Simulation summary

ωB97M-V/SMD//B3LYP-D4 run on the second transition state in the aqueous cleavage of the Sn-O bond of Sn(CH3)(OH)2-OSn(OH)2CH3 (a cluster model of a tin-oxo resist) by H2O2 (keeping its O-O bond), 3 further explicit waters, etchant at 1 mol/L, a path on which the metal first binds the new group; at this point: 2 H transfers finished: Sn-O Wiberg bond order (bond to the leaving group) = 0.55, intrinsic atomic orbital charge on the central Sn = 1.83 e, intrinsic atomic orbital charge on the leaving O = -0.95 e
ωB97M-V/SMD//B3LYP-D4 run on second transition state in the aqueous cleavage of the Sn-O bond of Sn(OH)3-OSn(OH)2CH3 (a cluster model of a tin-oxo resist) by HF2⁻, 3 further explicit waters, etchant at 1 mol/L, a path on which the metal first binds the new group; at this point: Sn-O breaks finished: Sn-O Wiberg bond order (bond to the leaving group) = 0.07, intrinsic atomic orbital charge on the central Sn = 1.96 e, intrinsic atomic orbital charge on the leaving O = -0.81 e